Calculations on Cd3Te2Cl2 [I213] with DFT-r2SCAN yield a mass density of 5.258 g/cc, an average nearest-neighbor distance ⟨d_NN⟩ of 2.752 Å, an a of 9.428 Å and a Cd-site bond length averaged over the 4 nearest neighbours of 2.760 Å. Calculations on CuAu-ordered CuInS2 (+2% biaxial strain in the (100) plane) with MACE-MPA-0 (machine-learned potential) yield a softest optical mode frequency at q = 0 (negative if unstable) of 66.29 cm-1. With DFT-PBEsol, we obtain for Lu5YO9 [P3m1] an electron effective mass of 0.42 m₀. With optB88-vdW, we obtain for SnPtS4 [P-3m1] (+4.5% uniaxial strain along [1-100], other dimensions held) a computed VBM–CBM gap of 0.54 eV.